## monoclinic ZrO$_2$ (P2$_1$/c), interstitial fluorine atom next to an interstitial hydrogen atom, charge +1, spin 1/2, about C1 symmetry, nucleus: Zr with 7 O at 2.06 to 2.33 Å and 1 F at 2.25 Å, 2.23 Å from the atom with the most spin
PBEsol on HSE06 geometries results
remark: the isotropic part is numerically unsure by about 3 MHz; the isotropic part lacks core polarization
a$_{iso}$(⁹¹Zr): 2.88 MHz